r2SCAN molecular dynamics gives the recoil ejection of SiBr from the surface of slab of Si(100)-(2×1) with each dimer atom capped by one H and 5.1 caps per nm² subsequently exchanged for Br (single trajectory, recoil energy 17.54 eV, whole SiBr group kicked along the outward surface normal, 3 Si–Si bonds to the surface, group's Si atom 2.08 Å below the topmost atom, 1.18 nm² cell, 0 K) a perpendicular kinetic energy E<sub>⊥</sub> of SiBr at 76.58 fs of 8.46 eV, a perpendicular kinetic energy E<sub>⊥</sub> of SiBr at 89.65 fs of 8.09 eV and a perpendicular kinetic energy E<sub>⊥</sub> of SiBr at 102.85 fs of 7.92 eV.